First-principles data

At the optB88-vdW//r²SCAN+rVV10 level, the reaction Mo(CO)6 → Mo(CO)5* + CO* at a full inhibitor layer of (dimethylamino)trimethylsilane (bound by SiMe3(NMe2) → SiC5H14N* + ½ H2; 2.0 per nm²), less one molecule per cell, on clean Mo(110) surface (1.54 nm² cell) (remark: not checked against measurements) shows an energy of the adsorbed products relative to the separated reactants of -5.32 eV.